Task: estimate the PET-OMat-S (machine-learned potential) result for LiTiIrSn [F-43m].
Answer: Hill shear modulus 61.97 GPa, Hill-averaged Young's modulus 162.2 GPa, elastic modulus C11 192.7 GPa, elastic modulus C12 116.0 GPa, elastic modulus C44 85.49 GPa and Poisson's ratio (Hill) 0.309

Task: estimate the PET-OMAD-S (machine-learned potential) result for MgCdGe [F-43m].
Answer: Hill shear modulus 23.92 GPa, Hill-averaged Young's modulus 62.58 GPa, elastic modulus C11 81.89 GPa, elastic modulus C12 40.57 GPa, elastic modulus C44 26.38 GPa and Poisson's ratio (Hill) 0.308

Task: estimate the PBEsol result for Y2Zn2Cd [P4/mbm] (on the lattice of Y2Zn2In).
Answer: Hill shear modulus 34.27 GPa, Hill-averaged Young's modulus 87.81 GPa, elastic modulus C11 111.4 GPa, elastic modulus C12 36.05 GPa, elastic modulus C13 53.91 GPa and elastic modulus C33 91.75 GPa

Task: estimate the PBEsol result for Al6N2P3As [P3m1].
Answer: Hill shear modulus 42.32 GPa, Hill-averaged Young's modulus 111.1 GPa, elastic modulus C11 148.7 GPa, elastic modulus C12 71.88 GPa, elastic modulus C13 61.51 GPa and elastic modulus C33 206.2 GPa

Task: estimate the PBEsol result for ordered Hf0.5Zr0.5O2 [Cmmm].
Answer: Hill shear modulus 100.4 GPa, Hill-averaged Young's modulus 261.4 GPa, Poisson's ratio (Hill) 0.302, longitudinal wave velocity of the polycrystalline aggregate 6.927 km/s and aggregate shear-wave velocity V_S 3.692 km/s

Q: What does HSE06 give for Cs2NiF5 [P4/mmm]?
A: The Hill shear modulus is 13.12 GPa, the Hill-averaged Young's modulus is 33.13 GPa, the maximum atom-resolved spin moment is 0.881 μ_B, the Poisson's ratio (Hill) is 0.263, the longitudinal wave velocity of the polycrystalline aggregate is 3.170 km/s and the aggregate shear-wave velocity V_S is 1.798 km/s.

Task: estimate the EAM (force field) result for Cu4Al3 [R3].
Answer: Hill shear modulus 52.03 GPa, Hill-averaged Young's modulus 139.9 GPa, Poisson's ratio (Hill) 0.344, longitudinal wave velocity of the polycrystalline aggregate 5.947 km/s, aggregate shear-wave velocity V_S 2.899 km/s and Debye temperature (elastic) 414.1 K

Task: estimate the MACE-MPA-0 (machine-learned potential) result for RhNiP [P4/nmm].
Answer: Hill shear modulus 72.92 GPa, Hill-averaged Young's modulus 198.3 GPa, elastic modulus C11 319.1 GPa, elastic modulus C12 206.2 GPa, elastic modulus C13 173.0 GPa and elastic modulus C33 378.7 GPa